Computed values

Compound & Space group & Method & Remark & ΔH$_{mix}$ relative to Fe$_2$Ru$_4$InGa (P4/mmm) and Fe$_2$Ru$_4$MgGa (P4/mmm) [meV per atom] \\
\hline
Fe$_4$Ru$_8$MgInGa$_2$ & #139 & r2SCAN meta-GGA & doubtful: it includes the strain energy of another functional's geometry & 0.498 \\